First-principles data

| Formula | Symmetry | Theory | Modulus of rigidity (G) [GPa] | Young modulus [GPa] | Poisson ratio | D$_{calc}$ [g/cc] | K [GPa] | Ranganathan–Ostoja-Starzewski anisotropy index |
|---|---|---|---|---|---|---|---|---|
| BiMg$_2$O$_6$P | Cmcm, orthorhombic | r2SCAN | 49.5 | 127 | 0.28 | 5.19 | 93.4 | 1.0 |